DFT results

[DFT-r2SCAN] HfZrO4 [Pc], Sr on Hf's site next to W on Hf's site, an ordered alloy, in its lowest form at each charge (remark: the supercell may bias an open shell's anisotropy; not checked against measurements): sensitivity of the defect formation energy to biaxial tensile strain in the (001) plane, charge state -2, electron chemical potential at the VBM = -204 meV/%, slope of defect formation energy vs. tensile strain, uniaxial stress along [100], charge -2, Fermi level at the valence band edge = -17 meV/%